{"compound": "tetragonal Rb2CsScF6", "space_group": "I4/m, no. 87", "method": "r2SCAN", "density ρ [g cm⁻³]": 3.753, "average distance from each atom to its closest neighbor [Å]": 2.273, "lattice parameter a [Å]": 6.496, "length of lattice vector c [Å]": 9.705, "mean distance between the cesium site and the 6 closest atoms [Å]": 2.864}
{"compound": "Y3InC", "space_group": "Pm-3m", "system": "+2.4% biaxial strain in the (110) plane", "method": "r2SCAN", "density ρ [g cm⁻³]": 5.288, "average distance from each atom to its closest neighbor [Å]": 2.679, "smallest first-neighbour distance of indium [Å]": 3.444, "largest In–ligand distance in the first coordination shell [Å]": 3.562, "εzz (z normal to the (110) plane) [%]": -0.964}
{"compound": "rhombohedral TaVSi2", "space_group": "R-3m, no. 166", "method": "r2SCAN", "density ρ [g cm⁻³]": 7.648, "average distance from each atom to its closest neighbor [Å]": 2.472, "lattice parameter a [Å]": 3.556, "length of lattice vector c [Å]": 17.13, "mean distance between the vanadium site and the 6 closest atoms [Å]": 2.441}
{"compound": "cubic RuNiSi", "space_group": "F-43m, no. 216", "method": "PBEsol", "density ρ [g cm⁻³]": 7.694, "average distance from each atom to its closest neighbor [Å]": 2.361, "lattice parameter a [Å]": 5.453, "mean distance between the ruthenium site and the 4 closest atoms [Å]": 2.361}
{"compound": "PbSnSe2", "space_group": "P4mm", "method": "rev-vdW-DF2", "density ρ [g cm⁻³]": 7.181, "average distance from each atom to its closest neighbor [Å]": 2.920, "lattice parameter a [Å]": 5.232, "length of lattice vector c [Å]": 4.087, "mean distance between the selenium site and the 4 closest atoms [Å]": 2.947}
{"compound": "cubic Sr3Cd", "space_group": "Fm-3m, no. 225", "method": "PBE", "density ρ [g cm⁻³]": 3.728, "average distance from each atom to its closest neighbor [Å]": 3.787, "lattice parameter a [Å]": 8.745, "mean distance between the cadmium site and the 8 closest atoms [Å]": 3.787}
{"compound": "SiGe5", "space_group": "I-4m2", "method": "r2SCAN", "density ρ [g cm⁻³]": 4.856, "average distance from each atom to its closest neighbor [Å]": 2.431, "lattice parameter a [Å]": 3.981, "length of lattice vector c [Å]": 16.89, "mean distance between the silicon site and the 4 closest atoms [Å]": 2.413}
{"compound": "rhombohedral CuNiSeTe", "space_group": "R3m, no. 160", "method": "PBEsol", "density ρ [g cm⁻³]": 7.992, "average distance from each atom to its closest neighbor [Å]": 2.511, "lattice parameter a [Å]": 3.650, "length of lattice vector c [Å]": 17.76, "mean distance between the nickel site and the 6 closest atoms [Å]": 2.521}
{"compound": "trigonal ZnCu2SnO5", "space_group": "P3m1, no. 156", "method": "rev-vdW-DF2", "density ρ [g cm⁻³]": 5.736, "average distance from each atom to its closest neighbor [Å]": 1.966, "lattice parameter a [Å]": 3.242, "length of lattice vector c [Å]": 12.44, "mean distance between the copper site and the 3 closest atoms [Å]": 1.895}
{"compound": "B2 CdAu", "space_group": "Pm-3m, no. 221", "method": "PBEsol", "density ρ [g cm⁻³]": 14.06, "average distance from each atom to its closest neighbor [Å]": 2.874, "lattice parameter a [Å]": 3.318, "mean distance between the cadmium site and the 8 closest atoms [Å]": 2.874, "lab value": "a = 3.34 Å (CsCl type); CdAu (trigonal, P31m): density = 14.02 g/cm³ (298 K, X-ray density, X-ray diffraction)"}
{"compound": "rhombohedral Ta2Si4C5", "space_group": "R-3m, no. 166", "method": "rVV10", "density ρ [g cm⁻³]": 6.980, "average distance from each atom to its closest neighbor [Å]": 1.970, "lattice parameter a [Å]": 3.100, "length of lattice vector c [Å]": 45.82, "mean distance between the tantalum site and the 3 closest atoms [Å]": 2.151}
{"compound": "ScNbO4", "space_group": "P-4m2", "method": "PBEsol", "density ρ [g cm⁻³]": 5.391, "average distance from each atom to its closest neighbor [Å]": 2.001, "lattice parameter a [Å]": 3.474, "length of lattice vector c [Å]": 5.152, "mean distance between the scandium site and the 4 closest atoms [Å]": 2.039}
{"compound": "trigonal ordered Cd0.25Hg0.25Zn0.5S", "space_group": "P3m1, no. 156", "method": "PBE", "density ρ [g cm⁻³]": 5.106, "average distance from each atom to its closest neighbor [Å]": 2.433, "lattice parameter a [Å]": 4.017, "length of lattice vector c [Å]": 13.31, "mean distance between the cadmium site and the 4 closest atoms [Å]": 2.530}
{"compound": "trigonal Al6PAs3Sb2", "space_group": "P3m1, no. 156", "method": "PBE", "density ρ [g cm⁻³]": 4.587, "average distance from each atom to its closest neighbor [Å]": 2.642, "lattice parameter a [Å]": 3.759, "length of lattice vector c [Å]": 19.56, "mean first-shell distance at the Al site [Å]": 2.701}
{"compound": "tetragonal Mn3Co3GaSn", "space_group": "P4mm, no. 99", "method": "PBEsol", "density ρ [g cm⁻³]": 8.882, "average distance from each atom to its closest neighbor [Å]": 2.477, "lattice parameter a [Å]": 3.888, "length of lattice vector c [Å]": 6.555, "mean distance between the tin site and the 12 closest atoms [Å]": 2.658}
{"compound": "gallium(III) nitride", "method": "PBEsol", "density ρ [g cm⁻³]": 6.120, "average distance from each atom to its closest neighbor [Å]": 1.945, "lattice parameter a [Å]": 3.182, "length of lattice vector c [Å]": 5.184, "mean distance between the gallium site and the 4 closest atoms [Å]": 1.947, "lab value": "density = 6.15 g/cm³ (wurtzite, 300 K), a = 3.19, c = 5.19 Å (hexagonal)"}
{"compound": "monoclinic Mg5HgO6", "space_group": "P2/m, no. 10", "method": "PBE", "density ρ [g cm⁻³]": 5.466, "average distance from each atom to its closest neighbor [Å]": 2.136, "lattice parameter a [Å]": 5.375, "unit-cell parameter b [Å]": 3.088, "length of lattice vector c [Å]": 7.654, "β angle of the conventional unit cell [degrees]": 90.41}
{"compound": "Sr2SeSO2", "space_group": "R3m", "method": "PBEsol", "density ρ [g cm⁻³]": 4.144, "average distance from each atom to its closest neighbor [Å]": 2.018, "lattice parameter a [Å]": 4.248, "length of lattice vector c [Å]": 24.48, "mean distance between the strontium site and the 3 closest atoms [Å]": 2.474}
{"compound": "tetragonal Cu2CdO4", "space_group": "I4_1/a, no. 88", "method": "LDA", "density ρ [g cm⁻³]": 6.994, "average distance from each atom to its closest neighbor [Å]": 1.892, "lattice parameter a [Å]": 5.572, "length of lattice vector c [Å]": 9.284, "smallest separation between any copper atom and another atom [Å]": 1.814}
{"compound": "cubic lanthanum aluminum oxide", "system": "ε_[001] = +3%, uniaxial", "method": "PBE", "density ρ [g cm⁻³]": 6.329, "average distance from each atom to its closest neighbor [Å]": 2.062, "smallest first-neighbour distance of aluminum [Å]": 1.891, "largest Al–ligand distance in the first coordination shell [Å]": 1.962, "strain averaged over the two transverse directions [%]": -0.771, "lab value": "unstrained LaAlO3 (perovskite, R-3c): density = 6.532 g/cm³ (from unit-cell volume)"}
{"compound": "Mg2CdCaO4", "space_group": "Cm", "method": "r2SCAN", "density ρ [g cm⁻³]": 3.832, "average distance from each atom to its closest neighbor [Å]": 2.025, "lattice parameter a [Å]": 12.72, "unit-cell parameter b [Å]": 3.450, "length of lattice vector c [Å]": 5.912, "β angle of the conventional unit cell [degrees]": 117.7}
{"compound": "rhombohedral ordered Ca0.5Ba0.5S", "space_group": "R-3m, no. 166", "method": "PBEsol", "density ρ [g cm⁻³]": 3.729, "average distance from each atom to its closest neighbor [Å]": 2.944, "lattice parameter a [Å]": 4.226, "length of lattice vector c [Å]": 20.86, "mean distance between the barium site and the 6 closest atoms [Å]": 3.112}
{"compound": "rocksalt tantalum monocarbide", "space_group": "Fm-3m, no. 225", "method": "LDA", "density ρ [g cm⁻³]": 14.90, "average distance from each atom to its closest neighbor [Å]": 2.207, "lattice parameter a [Å]": 4.414, "smallest separation between any tantalum atom and another atom [Å]": 2.207, "lab value": "density = 14.5 g/cm³ (NaCl type, X-ray density), a = 4.455 Å (cubic)"}
{"compound": "Sc2YAl2N5", "space_group": "C2/m", "method": "PBE", "density ρ [g cm⁻³]": 4.561, "average distance from each atom to its closest neighbor [Å]": 2.142, "lattice parameter a [Å]": 10.37, "unit-cell parameter b [Å]": 3.111, "length of lattice vector c [Å]": 7.726, "β angle of the conventional unit cell [degrees]": 117.8}